1. Cs₅SbS₄F₂ [Amm2]: r2SCAN+rVV10 per-atom electron population of the occupied S(3p) states 4.9, S 3p-band center vs. VBM (occupied states) -0.95 eV, per-atom electron population of the occupied F(2p) states 5.9, F 2p-band center vs. VBM (occupied states) -2.29 eV
2. Ba3Ni6V2O8(AsO4)4 [P1]: HSE06 calculated bandgap energy 4.55 eV
3. La₈SiP₃Cl₄ [R-3m]: r2SCAN+rVV10 bare intraband plasma frequency ħω_p 3.52 eV, smallest eigenvalue of the unscreened plasma frequency tensor 2.74 eV, energy of the lowest plasmon mode 10.91 eV, plasmonic quality factor −ε1/ε2 at 633 nm 0.02, total solar absorptance of an opaque surface 50 %, luminous transmittance T_lum for a 10 nm thin film 69 %
4. Pd4CuZn5 [P4/mmm]: r2SCAN bare intraband plasma frequency ħω_p 6.97 eV, smallest eigenvalue of the unscreened plasma frequency tensor 6.59 eV, energy of the lowest plasmon mode 11.80 eV, plasmonic quality factor −ε1/ε2 at 633 nm 1.2, total solar absorptance of an opaque surface 28 %, luminous transmittance T_lum for a 10 nm thin film 42 %
5. CuZnMnSnSe₄ [I-4]: r2SCAN+rVV10 bulk modulus B 56 GPa
6. La₅Sn₂Si₂ [Cmce]: r2SCAN magnetic moment 0.12 Bohr magnetons per atom
7. C₁₀H₁₈P₂Sn [C2/c]: r2SCAN+rVV10 electron effective mass along the b axis 0.40 m₀, electron effective mass along the c axis 0.69 m₀, effective electron mass along a* 6.6 m₀
8. Ti₂Mn₃Ru [P6₃/mmc]: r2SCAN principal component of the electric field gradient at the titanium site -0.66 ×10²¹ V/m², asymmetry parameter of the electric field gradient at Ti 0.16, Ti quadrupolar coupling constant CQ (absolute value) 3.92 MHz, highest ν_NQR(Ti) 0.839 MHz, principal component of the electric field gradient at the manganese site 2.10 ×10²¹ V/m², asymmetry parameter of the electric field gradient at Mn 0.81
9. Ti₅W [P-62m]: r2SCAN real dielectric function ε1(633 nm) -5.4, imaginary part of the dielectric function at 633 nm 28
10. Hg₂Cd₃SeS₄ [I-4m2]: r2SCAN+rVV10 bulk modulus B 59 GPa
11. RbAg₂ReCl₈ [P-1]: r2SCAN mean Re spin magnetic moment including the spin polarization it induces 1.98 μB
12. Sr2IrSn2 [C2/m]: r2SCAN average net Bader charge per Sr atom 1.35 e, average net Bader charge per Ir atom -1.57 e, average net Bader charge per Sn atom -0.56 e